{"compound": "ZnSrBaB2O6", "space_group": "Cm", "method": "DFT-r2SCAN", "directional harmonic mean hole mass ⟨1/m_h*⟩⁻¹ [m₀]": 1.277}
{"compound": "VAgBeO4", "space_group": "I-4", "method": "DFT-r2SCAN", "remark": "doubtful", "directional harmonic mean hole mass ⟨1/m_h*⟩⁻¹ [m₀]": 2.546}
{"compound": "HfLaSbO6", "space_group": "P312", "method": "DFT-PBEsol", "remark": "doubtful", "directional harmonic mean hole mass ⟨1/m_h*⟩⁻¹ [m₀]": 6.229}
{"compound": "B4P2AsSb", "space_group": "Amm2", "method": "DFT (LDA)", "directional harmonic mean hole mass ⟨1/m_h*⟩⁻¹ [m₀]": 0.259}
{"compound": "AlCuSiSe4", "space_group": "I-4", "method": "OFR2", "remark": "doubtful", "directional harmonic mean hole mass ⟨1/m_h*⟩⁻¹ [m₀]": 0.529}
{"compound": "Zn7Se2Te5", "space_group": "R3m", "method": "DFT-r2SCAN", "directional harmonic mean hole mass ⟨1/m_h*⟩⁻¹ [m₀]": 0.280}
{"compound": "P4Se4Br3Cl", "space_group": "Cm", "method": "r2SCAN+D3(BJ)", "directional harmonic mean hole mass ⟨1/m_h*⟩⁻¹ [m₀]": 1.213}
{"compound": "TiAs2O6F2", "space_group": "P-3m1", "method": "DFT-PBEsol", "remark": "doubtful", "directional harmonic mean hole mass ⟨1/m_h*⟩⁻¹ [m₀]": 2.068}
{"compound": "ZnMg3STe3", "space_group": "R3m", "method": "DFT-PBEsol", "directional harmonic mean hole mass ⟨1/m_h*⟩⁻¹ [m₀]": 0.390, "VRH shear modulus G [GPa]": 14.88, "E_VRH [GPa]": 40.06, "elastic stiffness constant C11 [GPa]": 68.03, "elastic stiffness constant C12 [GPa]": 36.27}
{"compound": "TlNa2PSe4", "space_group": "I-42m", "method": "DFT-HSE06", "remark": "doubtful", "directional harmonic mean hole mass ⟨1/m_h*⟩⁻¹ [m₀]": 0.706}
{"compound": "Zn5S4Se", "space_group": "R3m", "method": "DFT-r2SCAN", "directional harmonic mean hole mass ⟨1/m_h*⟩⁻¹ [m₀]": 0.431}
{"compound": "Li6OTe2", "space_group": "Fm-3m", "method": "DFT-PBEsol", "directional harmonic mean hole mass ⟨1/m_h*⟩⁻¹ [m₀]": 0.363, "VRH shear modulus G [GPa]": 17.99, "E_VRH [GPa]": 44.78, "elastic stiffness constant C11 [GPa]": 66.99, "elastic stiffness constant C12 [GPa]": 10.41}
{"compound": "AlGaMgSeSTe2", "space_group": "P1", "method": "DFT-r2SCAN", "directional harmonic mean hole mass ⟨1/m_h*⟩⁻¹ [m₀]": 0.911, "largest normal-mode wavenumber at the simulation cell's Brillouin-zone center [cm^-1]": 403.8, "alloy formation enthalpy from the P1 parent compounds MgGaAlSe2Te2 and MgGaAlS2Te2 [meV/atom]": 0.789}
{"compound": "Li4RbCsBr6", "space_group": "C2/m", "method": "DFT-PBEsol", "directional harmonic mean hole mass ⟨1/m_h*⟩⁻¹ [m₀]": 0.900, "VRH shear modulus G [GPa]": 9.86, "E_VRH [GPa]": 25.43, "Poisson's ratio (Voigt–Reuss–Hill average)": 0.289, "v_L (polycrystal) [km s⁻¹]": 3.017}
{"compound": "La2SeSCl2", "space_group": "Pmn2_1", "method": "optB88-vdW", "directional harmonic mean hole mass ⟨1/m_h*⟩⁻¹ [m₀]": 0.750, "alloy formation enthalpy from the Pnma parent compounds LaSeCl and LaSCl [meV/atom]": 5.504}
{"compound": "arsenic(V) sulfide (As2S5)", "space_group": "Fdd2", "method": "DFT-r2SCAN", "directional harmonic mean hole mass ⟨1/m_h*⟩⁻¹ [m₀]": 1.332, "VRH shear modulus G [GPa]": 5.03, "E_VRH [GPa]": 12.13, "Poisson's ratio (Voigt–Reuss–Hill average)": 0.206, "v_L (polycrystal) [km s⁻¹]": 2.364, "measured": "As2S5 (amorphous): longitudinal speed of sound 2.22 km/s"}
{"compound": "ZrMg2O4", "space_group": "Pbam", "method": "r2SCAN-L", "directional harmonic mean hole mass ⟨1/m_h*⟩⁻¹ [m₀]": 0.972}
{"compound": "As2S2Se", "space_group": "R-3m", "method": "DFT (LDA)", "directional harmonic mean hole mass ⟨1/m_h*⟩⁻¹ [m₀]": 0.557}
{"compound": "GaAlIn3Sb5", "space_group": "Cm", "method": "DFT-r2SCAN", "directional harmonic mean hole mass ⟨1/m_h*⟩⁻¹ [m₀]": 0.068, "largest normal-mode wavenumber at the simulation cell's Brillouin-zone center [cm^-1]": 302.2, "alloy formation enthalpy from the Cm parent compounds In3Ga2Sb5 and In3Al2Sb5 [meV/atom]": 0.442}
{"compound": "BAl6P6As", "space_group": "R3m", "method": "DFT (LDA)", "directional harmonic mean hole mass ⟨1/m_h*⟩⁻¹ [m₀]": 0.373}
{"compound": "In2TeS", "space_group": "Pmn21", "method": "DFT-r2SCAN", "remark": "doubtful: it relaxed to a cell whose proportions differ from the given one's by over 8%", "directional harmonic mean hole mass ⟨1/m_h*⟩⁻¹ [m₀]": 0.716, "VRH shear modulus G [GPa]": 15.09, "E_VRH [GPa]": 36.67, "largest normal-mode wavenumber at the simulation cell's Brillouin-zone center [cm^-1]": 305.6, "alloy formation enthalpy from the Pnnm parent compounds InS and InTe [meV/atom]": 34.81, "Poisson's ratio (Voigt–Reuss–Hill average)": 0.215}
{"compound": "Sc2InAlN4", "space_group": "R3m", "method": "WC", "directional harmonic mean hole mass ⟨1/m_h*⟩⁻¹ [m₀]": 0.548}
{"compound": "CaSnN2", "space_group": "I-42d", "method": "PBEsol+D3(BJ)", "directional harmonic mean hole mass ⟨1/m_h*⟩⁻¹ [m₀]": 0.715}
{"compound": "Mg2Cd2HgSeTe4", "space_group": "Cm", "method": "DFT-r2SCAN", "directional harmonic mean hole mass ⟨1/m_h*⟩⁻¹ [m₀]": 0.285, "largest normal-mode wavenumber at the simulation cell's Brillouin-zone center [cm^-1]": 279.4, "alloy formation enthalpy from the Imm2 parent compounds Cd4HgSeTe4 and Mg4HgSeTe4 [meV/atom]": 1.652}
{"compound": "Zn3CdSSe3", "space_group": "Cm", "method": "TASK", "directional harmonic mean hole mass ⟨1/m_h*⟩⁻¹ [m₀]": 0.412}
{"compound": "Al2Li2Te3Se", "space_group": "C2", "method": "DFT-r2SCAN", "directional harmonic mean hole mass ⟨1/m_h*⟩⁻¹ [m₀]": 0.523, "largest normal-mode wavenumber at the simulation cell's Brillouin-zone center [cm^-1]": 356.7, "alloy formation enthalpy from the I-42d parent compounds LiAlSe2 and LiAlTe2 [meV/atom]": 9.076}
{"compound": "AuCaF5", "space_group": "P-1", "method": "DFT-PBEsol", "remark": "doubtful", "directional harmonic mean hole mass ⟨1/m_h*⟩⁻¹ [m₀]": 4.672}
{"compound": "Zn4Mg2S5Se", "space_group": "P3m1", "method": "TASK", "directional harmonic mean hole mass ⟨1/m_h*⟩⁻¹ [m₀]": 0.525}
{"compound": "RbCsGeBr2Cl2", "space_group": "I4mm", "method": "DFT (LDA)", "directional harmonic mean hole mass ⟨1/m_h*⟩⁻¹ [m₀]": 0.107, "largest normal-mode wavenumber at the simulation cell's Brillouin-zone center [cm^-1]": 214.8, "VRH shear modulus G [GPa]": 6.18, "E_VRH [GPa]": 17.04, "elastic stiffness constant C11 [GPa]": 51.91, "elastic stiffness constant C12 [GPa]": 3.66}
{"compound": "Mg2Zn2Se3Te", "space_group": "Cm", "method": "MS0", "directional harmonic mean hole mass ⟨1/m_h*⟩⁻¹ [m₀]": 0.406}
{"compound": "Pb2SnSSe2", "space_group": "I4mm", "method": "TASK", "directional harmonic mean hole mass ⟨1/m_h*⟩⁻¹ [m₀]": 0.189}
{"compound": "AgYBaS2Se", "space_group": "Cmcm", "method": "DFT-PBEsol", "directional harmonic mean hole mass ⟨1/m_h*⟩⁻¹ [m₀]": 0.497}